Computed values

[PBEsol on r2SCAN geometries] nickel disilicide (Fm-3m, No. 225), vacancy-assisted Cu migration, occupying the Si lattice site, associated with a missing Si atom (remark: not checked against measurements): vacancy–solute binding energy, positive for attraction = -0.24 eV
[r²SCAN] Ru2Al3 (I4/mmm), Na migration by the vacancy mechanism, on Al's site, paired with a vacancy of Al (remark: not checked against measurements): vacancy–solute binding energy, positive for attraction = 0.33 eV
[RPBE on r2SCAN geometries] Ta2AlC (P6_3/mmc, No. 194), vacancy-assisted Nb migration, occupying the Al lattice site, associated with a missing Al atom (remark: not checked against measurements): vacancy–solute binding energy, positive for attraction = -0.07 eV
[RPBE on r2SCAN geometries] Ti2CN (I41/amd), Zn migration by the vacancy mechanism, an ordered alloy, on Ti's site, paired with a vacancy of Ti (remark: not checked against measurements): vacancy–solute binding energy, positive for attraction = -0.06 eV
[RPBE on r2SCAN geometries] IrSi (Pnma), Pd migration by the vacancy mechanism, on Si's site, paired with a vacancy of Si, axes b < a < c (remark: not checked against measurements): vacancy–solute binding energy, positive for attraction = 0.48 eV
[optB86b-vdW on r2SCAN geometries] nickel monoaluminide (Pm-3m, No. 221), vacancy-assisted Sb migration, occupying the Al lattice site, associated with a missing Al atom (remark: not checked against measurements; in the lowest pair an atom of Ni has filled the Al vacancy and left its own site empty): vacancy–solute binding energy, positive for attraction = 0.67 eV
[r²SCAN] dinickel silicide (Pnma, No. 62), vacancy-assisted Al migration, replacing nickel, paired with a nickel vacancy, b the shortest and c the longest axis (remark: not checked against measurements): vacancy–solute binding energy, positive for attraction = 0.19 eV
[optB86b-vdW on r2SCAN geometries] ZrN (Fm-3m), Sc migration by the vacancy mechanism, on Zr's site, paired with a vacancy of Zr (remark: not checked against measurements): vacancy–solute binding energy, positive for attraction = 0.01 eV
[optB86b-vdW on r2SCAN geometries] columbium carbide (Fm-3m, No. 225), vacancy-assisted La migration, occupying the Nb lattice site, associated with a missing Nb atom (remark: not checked against measurements; may not be converged with the cell's size; the host rearranges differently round the pair and the lone vacancy; in the lowest pair an atom of C has filled the Nb vacancy and left its own site empty): vacancy–solute binding energy, positive for attraction = 0.66 eV
[PBEsol on r2SCAN geometries] tungsten monocarbide (P-6m2, No. 187), vacancy-assisted Ga migration, occupying the C lattice site, associated with a missing C atom (remark: not checked against measurements): vacancy–solute binding energy, positive for attraction = 0.40 eV
[optB86b-vdW on r2SCAN geometries] TaB2 (P6/mmm), Cd migration by the vacancy mechanism, on Ta's site, paired with a vacancy of Ta (remark: not checked against measurements; a structure wasn't relaxed in its final electronic state): vacancy–solute binding energy, positive for attraction = 0.04 eV
[r²SCAN] IrAl (Pm-3m, No. 221), vacancy-assisted Pt migration, occupying the Ir lattice site, associated with a missing Ir atom (remark: not checked against measurements; the ideal crystal is unstable in this method): vacancy–solute binding energy, positive for attraction = 0.19 eV
[PBEsol on r2SCAN geometries] molybdenum mononitride (Pnma, No. 62), vacancy-assisted Pt migration, Mo-site substitution plus Mo vacancy, b < c < a cell convention (remark: not checked against measurements; the perfect host can distort, which makes this less sure; a structure wasn't relaxed in its final electronic state): vacancy–solute binding energy, positive for attraction = 0.66 eV
[PBEsol on r2SCAN geometries] niobium(III) nitride (P-6m2, No. 187), vacancy-assisted Ni migration, occupying the Nb lattice site, associated with a missing Nb atom (remark: not checked against measurements): vacancy–solute binding energy, positive for attraction = 0.45 eV
[r²SCAN] Nb4N3 (I4/mmm, No. 139), vacancy-assisted Fe migration, occupying the Nb lattice site, associated with a missing Nb atom (remark: not checked against measurements): vacancy–solute binding energy, positive for attraction = 0.10 eV
[RPBE on r2SCAN geometries] RhAl (Pm-3m), Re migration by the vacancy mechanism, on Al's site, paired with a vacancy of Al (remark: not checked against measurements): vacancy–solute binding energy, positive for attraction = 0.04 eV
[RPBE on r2SCAN geometries] rhodium monosilicide (Pnma, No. 62), vacancy-assisted La migration, replacing silicon, paired with a silicon vacancy, b the shortest and c the longest axis (remark: not checked against measurements; may not be converged with the cell's size; the host rearranges differently round the pair and the lone vacancy): vacancy–solute binding energy, positive for attraction = 1.88 eV
[r²SCAN] MoC (P-6m2), In migration by the vacancy mechanism, on Mo's site, paired with a vacancy of Mo (remark: not checked against measurements; the host rearranges differently round the pair and the lone vacancy): vacancy–solute binding energy, positive for attraction = 0.84 eV
[RPBE on r2SCAN geometries] molybdenum monophosphide (P-6m2, No. 187), vacancy-assisted Pd migration, occupying the Mo lattice site, associated with a missing Mo atom (remark: not checked against measurements; a structure wasn't relaxed in its final electronic state): vacancy–solute binding energy, positive for attraction = 0.21 eV
[RPBE on r2SCAN geometries] titanium monosilicide (Pnma, No. 62), vacancy-assisted Fe migration, Ti-site substitution plus Ti vacancy, b < c < a cell convention (remark: not checked against measurements): vacancy–solute binding energy, positive for attraction = 0.29 eV
[r²SCAN] OsAl (Pm-3m, No. 221), vacancy-assisted Ru migration, occupying the Al lattice site, associated with a missing Al atom (remark: not checked against measurements; in the lowest pair an atom of Os has filled the Al vacancy and left its own site empty): vacancy–solute binding energy, positive for attraction = 0.56 eV
[optB86b-vdW on r2SCAN geometries] TiC (Fm-3m), Cd migration by the vacancy mechanism, on C's site, paired with a vacancy of C (remark: not checked against measurements): vacancy–solute binding energy, positive for attraction = 0.13 eV
[optB86b-vdW on r2SCAN geometries] zirconium(IV) carbide (Fm-3m, No. 225), vacancy-assisted Pd migration, occupying the Zr lattice site, associated with a missing Zr atom (remark: not checked against measurements): vacancy–solute binding energy, positive for attraction = 2.66 eV
[r²SCAN] ZrB2 (P6/mmm), Si migration by the vacancy mechanism, on Zr's site, paired with a vacancy of Zr (remark: not checked against measurements; may not be converged with the cell's size): vacancy–solute binding energy, positive for attraction = 1.20 eV